First-principles data

| formula | space group | case | method | remark | result |
|---|---|---|---|---|---|
| NiSi₂ | Fm3̄m | point defect Pt_Ni | r2SCAN | not checked against measurements | triply degenerate eigenvalue of the elastic dipole tensor (> 0 for dilatation of the crystal) 9.7 eV |
| polar orthorhombic (Pca21) ZrO2 with Y on 12.5% of the cation sites and compensating vacancies on 3.12% of the O sites | - | stress-free, one quasi-random Zr28Y4O62 cell | r²SCAN+rVV10 | not checked against measurements; a more distorted form of the stress-free polar phase is lower | bulk modulus (Voigt–Reuss–Hill average) 207 GPa; modulus of rigidity (Hill average) 91 GPa |
| Si-H cleavage reaction between the HF₂⁻ anion and SiGe in aqueous media (cluster model: Si(GeH₃)₂F-H) | - | 3 further explicit waters, etchant at 1 mol/L, associative path | ωB97M-V/SMD//B3LYP-D4 | this method missed its lab check | relative Gibbs energy of the pre-reactive complex (25 °C, separated reactants as zero) 19.1 kJ mol⁻¹; Gibbs free energy of the first intermediate (adduct) relative to the separated reactants at 25 °C 12.0 kJ mol⁻¹; ΔG(TS2, Si–F formation + H transfer) vs. separated reactants at 25 °C 52.4 kJ mol⁻¹; Gibbs free energy change from the separated reactants to the second intermediate, an adduct, at 25 °C 45.1 kJ mol⁻¹; Gibbs energy of the third transition state relative to the separated reactants (Si-H breaks and H transfer, 25 °C) 58.9 kJ/mol; free energy of the product complex with respect to the isolated reactants at 25 °C -91.8 kJ mol⁻¹ |
| a Si dangling bond (backed by three Si) with added Cl near the interface of HfO2 on Si(001) | - | 0.6 Å into the Si from interface 1, the upper (001) face of Si against HfO2 | r2SCAN | one site in one model; the site was built around H, so may be tight; a lower structure may be missing; not checked against measurements | defect passivation energy with chemical potentials set by Cl₂ molecules (Fermi energy at Si midgap, negative if exothermic) -1.88 eV; defect passivation energy with HCl as the reactant and 1/2 H₂ as the byproduct (Fermi energy at the center of the silicon bandgap, negative if exothermic) -0.91 eV |